tetragonal YNi<sub>2</sub>P<sub>2</sub> (space group P4/nmm) | LDA | average volume per atom 13.6 Å³/atom
LiNbO3-type ZnSnO<sub>3</sub> (space group R3c), (11-20) biaxial strain, ε = -0.75% | BEEF-vdW | electron band mass 0.18 m0
C5H5F3GaN (space group P21/c) | rVV10 | enthalpy of formation -0.77 eV/atom
La2CoPtC (space group P4/mmm) | r2SCAN | density 8.929 g/cm3 | ⟨d<sub>NN</sub>⟩ 2.421 Å | a 5.302 Å | unit-cell edge length c 3.597 Å | average distance from the Pt site to its 22 nearest neighbors 3.686 Å